| crystal | theory | hole barrier from BaSrTi2O6 into Bi2Al4O9 [eV] | electron barrier from Bi2Al4O9 into BaSrTi2O6 [eV] |
|---|---|---|---|
| film of BaSrTi2O6(110) [perovskite (100)] on Bi2Al4O9(001), coincidence cell 2 | r2SCAN+rVV10 with HSE06 band edges | -0.142 | -0.697 |